First-principles data

crystal & space group & system & functional & work function [eV] \\
\hline
GaAg$_2$Sr & Pnma & (201) facet & r2SCAN & 3.34 \\
ordered Li$_2$Mg$_{0.5}$Hg$_{0.5}$ & P2$_1$/m & (013) facet & r2SCAN & 3.46 \\
Mo3Al2C & P4132 & (210) surface & r2SCAN+rVV10 & 4.41 \\
Ti$_3$Sc$_2$Ge$_4$ & P2$_1$/c & (11$\bar{3}$) facet & r2SCAN & 3.88 \\
Mn2Ga2Si & P-3m1 & (01-11) surface & r2SCAN & 4.18 \\
CuSc$_2$Si$_3$ & Fmmm & (111) facet & r2SCAN & 4.36 \\
ScIn2 & Cmmm & (151) surface & r2SCAN & 3.94 \\
Zr$_3$Ge$_2$ & P4/mbm & (201) facet & r2SCAN & 4.01 \\
InAg$_4$Mg$_3$ & R$\bar{3}$m & (01$\bar{1}$5) facet & r2SCAN+rVV10 & 4.06 \\
ZnRuTm & Imma & (101) facet & r2SCAN & 2.70 \\
BaPdAs2 & Cmcm & (001) surface & r2SCAN & 3.43 \\
Al$_3$Co$_5$ & Cmmm & (110) facet & r2SCAN & 4.51 \\
GaTl$_2$Ho$_5$ & I4/mcm & (211) facet & r2SCAN & 2.99 \\
L12 Rh$_3$Ti & - & (221) facet & r2SCAN & 4.42 \\
Cu$_2$MgY$_2$ & P4/mbm & (211) facet & r2SCAN & 3.33 \\
Heusler ScPd2Al & Fm-3m & (331) surface & LDA & 3.90 \\